compound & space group & functional & volume [Å³/atom] \\
\hline
ZrRu$_5$Si$_4$ & P4/mmm & LDA & 13.0 \\